Task: estimate the ωB97M-V//r²SCAN+rVV10 result for the reaction In* + 3 F* + 2 C2H6(g) → In vacancy + InF(C2H5)2(g) + 2 HF(g) at a top In atom (originally bonded to 6 F) on InF₃ (011̄2) (1.17 nm² cell) (remark: r2SCAN+rVV10 missed its lab check on which materials etch).
Answer: overall reaction energy per atom removed 6.23 eV

Q: What does r²SCAN+rVV10 give for the reaction Ag* + Cl* + 2 PMe3(g) → Ag vacancy + AgCl(PMe3)2(g) at a top Ag atom (originally bonded to 4 Cl) on AgCl (100) (1.81 nm² cell) (remark: not checked against measurements; the whole slab distorted, so it may not be the real surface)?
A: The overall reaction energy per atom removed is 0.21 eV.

Task: estimate the ωB97M-V//r²SCAN+rVV10 result for the etch reaction TiO2(s) + 4 Hhfac(g) → Ti(hfac)4(g) + 2 H2O(g) of crystalline TiO₂ (space group I41/amd) (remark: only r2SCAN+rVV10 has a lab check's verdict).
Answer: overall reaction energy per atom removed 0.11 eV

Q: What does ωB97M-V//r²SCAN+rVV10 give for the reaction Hf* + 4 F* + 2 H2(g) → Hf vacancy + HfH2F2(g) + 2 HF(g) at a top Hf atom (originally bonded to 6 F) on HfF₄ (100) (1.52 nm² cell) (remark: r2SCAN+rVV10 missed its lab check on which materials etch)?
A: The overall reaction energy per atom removed is 7.88 eV.

Q: What does HSE06-D3(BJ)//r²SCAN+rVV10 give for the reaction Ga* + 3 F* + 3 HNMe2(g) → Ga vacancy + Ga(NMe2)3(g) + 3 HF(g) at a top Ga atom (originally bonded to 3 F and 2 O) on fluorinated β-phase Ga₂O₃(010) with 11.6 F per square nanometre (1.37 nm² cell) (remark: r2SCAN+rVV10 missed its lab check on which materials etch; the surface is metastable, as it has a lower form)?
A: The overall reaction energy per atom removed is 5.71 eV.

Q: What does rev-vdW-DF2//r²SCAN+rVV10 give for the etch reaction NiCl2(s) + TMEDA(g) → NiCl2(TMEDA)(g) (TMEDA = tetramethylethylenediamine) of crystalline NiCl₂ (space group R-3m) (remark: only r2SCAN+rVV10 has a lab check's verdict)?
A: The overall reaction energy per atom removed is 0.06 eV.

Q: What does HSE06-D3(BJ)//r²SCAN+rVV10 give for the etch reaction LaF3(s) + CH4(g) → LaF2(CH3)(g) + HF(g) of crystalline LaF₃ (space group P-3c1) (remark: only r2SCAN+rVV10 has a lab check's verdict)?
A: The overall reaction energy per atom removed is 7.15 eV.

Task: estimate the HSE06-D3(BJ)//r²SCAN+rVV10 result for the reaction Al* + 3 F* + 3 CH4(g) → Al vacancy + Al(CH3)3(g) + 3 HF(g) at a top Al atom (originally bonded to 3 O and 3 F) on fluorinated α-Al₂O₃ (0001) surface with an F coverage of 15.3 nm⁻² (1.37 nm² cell) (remark: r2SCAN+rVV10 missed its lab check on which materials etch).
Answer: overall reaction energy per atom removed 10.18 eV

Q: What does HSE06-D3(BJ)//r²SCAN+rVV10 give for the reaction Zn* + 2 F* + 2 Si(CH3)3(OCH3)(g) → Zn vacancy + Zn(OCH3)2(g) + 2 SiF(CH3)3(g) at a top Zn atom (originally bonded to 4 F and 1 O) on fluorinated w-ZnO(101̄0) (11.9 F/nm²) (1.34 nm² cell) (remark: r2SCAN+rVV10 missed its lab check on which materials etch; the surface is metastable, as it has a lower form)?
A: The overall reaction energy per atom removed is 2.35 eV.

Q: What does HSE06-D3(BJ)//r²SCAN+rVV10 give for the etch reaction SnF4(s) + HCOOH(g) → SnF3(HCOO)(g) + HF(g) of crystalline SnF₄ (space group I4/mmm) (remark: only r2SCAN+rVV10 has a lab check's verdict)?
A: The overall reaction energy per atom removed is 1.57 eV.

Q: What does r²SCAN+rVV10 give for the etch reaction ZnF2(s) + 2 HBr(g) → ZnBr2(g) + 2 HF(g) of crystalline ZnF₂ (space group P42/mnm)?
A: The overall reaction energy per atom removed is 1.20 eV.

Q: What does r²SCAN+rVV10 give for the reaction Zr* + 4 F* + 3 NH3(g) → Zr vacancy + ZrF(NH2)3(g) + 3 HF(g) at a top Zr atom (originally bonded to 6 F) on beta-ZrF₄ (100) (1.54 nm² cell) (remark: this method missed its lab check on which materials etch)?
A: The overall reaction energy per atom removed is 7.33 eV.

Q: What does r²SCAN+rVV10 give for the etch reaction ZnCl2(s) + HCOOH(g) → ZnCl(HCOO)(g) + HCl(g) of crystalline ZnCl₂ (space group Pna21)?
A: The overall reaction energy per atom removed is 2.06 eV.

Task: estimate the RPBE//r²SCAN+rVV10 result for the reaction Y* + 3 F* + 3 CH3OH(g) → Y vacancy + Y(OCH3)3(g) + 3 HF(g) at a top Y atom (originally bonded to 8 F) on YF3(010) (1.66 nm² cell) (remark: r2SCAN+rVV10 missed its lab check on which materials etch).
Answer: overall reaction energy per atom removed 5.37 eV

Task: estimate the HSE06-D3(BJ)//r²SCAN+rVV10 result for the etch reaction AlF3(s) + 2 H2(g) → AlH2F(g) + 2 HF(g) of crystalline AlF₃ (space group R-3c) (remark: only r2SCAN+rVV10 has a lab check's verdict).
Answer: overall reaction energy per atom removed 6.25 eV

Q: What does ωB97M-V//r²SCAN+rVV10 give for the reaction Hf* + 4 F* + HNMe2(g) → Hf vacancy + HfF3(NMe2)(g) + HF(g) at a top Hf atom (originally bonded to 6 F) on amorphous HfF4 (1.39 nm² cell) (remark: r2SCAN+rVV10 missed its lab check on which materials etch; one site of one small amorphous model)?
A: The overall reaction energy per atom removed is 4.15 eV.

Q: What does HSE06-D3(BJ)//r²SCAN+rVV10 give for the reaction Cu* + 2 Cl* + THF(g) → Cu vacancy + CuCl2(THF)(g) at a top Cu atom (originally bonded to 4 Cl) on CuCl₂ (001) (1.67 nm² cell) (remark: not checked against measurements; a lower magnetic state may exist; its electronic state is in doubt)?
A: The overall reaction energy per atom removed is 2.67 eV.

Q: What does rev-vdW-DF2//r²SCAN+rVV10 give for the etch reaction MgCl2(s) + TMEDA(g) → MgCl2(TMEDA)(g) (TMEDA = tetramethylethylenediamine) of bulk MgCl2 (space group R-3m) (remark: only r2SCAN+rVV10 has a lab check's verdict)?
A: The overall reaction energy per atom removed is 0.24 eV.

Q: What does HSE06-D3(BJ)//r²SCAN+rVV10 give for the etch reaction SrF2(s) + 2 CH4(g) → Sr(CH3)2(g) + 2 HF(g) of crystalline SrF₂ (space group Fm-3m) (remark: only r2SCAN+rVV10 has a lab check's verdict)?
A: The overall reaction energy per atom removed is 9.98 eV.

Task: estimate the HSE06-D3(BJ)//r²SCAN+rVV10 result for the reaction Ni* + 2 F* + 2 Al(CH3)3(g) → Ni vacancy + Ni(CH3)2(g) + 2 AlF(CH3)2(g) at a top Ni atom (originally bonded to 5 F) on NiF₂ (110) (1.20 nm² cell) (remark: r2SCAN+rVV10 missed its lab check on which materials etch; another spin state is close in energy).
Answer: overall reaction energy per atom removed 3.71 eV

Task: estimate the rev-vdW-DF2//r²SCAN+rVV10 result for the reaction Mg* + 2 F* + 2 HCOOH(g) → Mg vacancy + Mg(HCOO)2(g) + 2 HF(g) at a top Mg atom (originally bonded to 5 F) on MgF₂ (110) (1.58 nm² cell) (remark: r2SCAN+rVV10 missed its lab check on which materials etch).
Answer: overall reaction energy per atom removed 4.70 eV

Task: estimate the ωB97M-V//r²SCAN+rVV10 result for the reaction Zr* + 4 F* + 4 Hhfac(g) → Zr vacancy + Zr(hfac)4(g) + 4 HF(g) at a top Zr atom (originally bonded to already come out onto the surface, 6.4 Å from its site, and has 6 F) on fluorinated m-ZrO₂(1̄11) with 18.0 F/nm² (in a rebuilt form of the surface, 1.33 nm² cell) (remark: r2SCAN+rVV10 missed its lab check on which materials etch; the surface has many rebuilt forms, and lower ones may exist; the surface is metastable, as it has a lower form).
Answer: overall reaction energy per atom removed 1.74 eV

Q: What does ωB97M-V//r²SCAN+rVV10 give for the reaction Sn* + 4 F* + 3 Hhfac(g) → Sn vacancy + SnF(hfac)3(g) + 3 HF(g) at a top Sn atom (originally bonded to 5 O and 1 F) on fluorinated rutile SnO₂(110) surface with F coverage of 9.3 nm⁻² (1.29 nm² cell) (remark: r2SCAN+rVV10 missed its lab check on which materials etch; sensitive to the slab's thickness)?
A: The overall reaction energy per atom removed is 5.45 eV.

Q: What does r²SCAN+rVV10 give for the reaction Ba* + 2 F* + 2 Sn(acac)2(g) → Ba vacancy + Ba(acac)2(g) + 2 SnF(acac)(g) at a top Ba atom (originally bonded to 7 F) on BaF2(111) (1.48 nm² cell) (remark: this method missed its lab check on which materials etch)?
A: The overall reaction energy per atom removed is 5.08 eV.

Task: estimate the ωB97M-V//r²SCAN+rVV10 result for the reaction Li* + F* + NMe3(g) → Li vacancy + LiF(NMe3)(g) at a top Li atom (originally bonded to 5 F) on LiF(100) (1.18 nm² cell) (remark: not checked against measurements).
Answer: overall reaction energy per atom removed 3.19 eV

Task: estimate the rev-vdW-DF2//r²SCAN+rVV10 result for the reaction Ga* + 3 F* + 2 Hhfac(g) → Ga vacancy + GaF(hfac)2(g) + 2 HF(g) at a top Ga atom (originally bonded to 6 F) on GaF₃(011̄2) surface at a six-coordinate site (2.01 nm² cell) (remark: r2SCAN+rVV10 missed its lab check on which materials etch).
Answer: overall reaction energy per atom removed 2.84 eV

Q: What does ωB97M-V//r²SCAN+rVV10 give for the reaction Hf* + 4 Cl* + 2 CH3CN(g) → Hf vacancy + HfCl4(CH3CN)2(g) at a top Hf atom (originally bonded to 4 O and 3 Cl) on chlorine-terminated m-HfO₂(1̄11) with a Cl surface density of 9.2 nm⁻² (1.31 nm² cell) (remark: not checked against measurements; includes the strain of a crowded layer; may include a rearrangement of the surface)?
A: The overall reaction energy per atom removed is 0.38 eV.

Q: What does RPBE//r²SCAN+rVV10 give for the etch reaction 1/2 In2O3(s) + 3 HCl(g) + 2 CH3CN(g) → InCl3(CH3CN)2(g) + 1.5 H2O(g) of crystalline In₂O₃ (space group Ia-3) (remark: only r2SCAN+rVV10 has a lab check's verdict)?
A: The overall reaction energy per atom removed is -2.02 eV.

Task: estimate the HSE06-D3(BJ)//r²SCAN+rVV10 result for the reaction Mn* + 2 Cl* + pyridine(g) → Mn vacancy + MnCl2(py)(g) (py = pyridine) at a top Mn atom (originally bonded to 5 Cl) on MnCl2(10-14) (1.58 nm² cell) (remark: not checked against measurements).
Answer: overall reaction energy per atom removed 1.74 eV

Q: What does rev-vdW-DF2//r²SCAN+rVV10 give for the reaction Sc* + 3 F* + 3 Si(CH3)3(OCH3)(g) → Sc vacancy + Sc(OCH3)3(g) + 3 SiF(CH3)3(g) at a top Sc atom (originally bonded to 5 F) on 5-fold site on the ScF₃(100) surface (1.62 nm² cell) (remark: r2SCAN+rVV10 missed its lab check on which materials etch; the vacancy's form may be peculiar to r2SCAN+rVV10)?
A: The overall reaction energy per atom removed is 5.07 eV.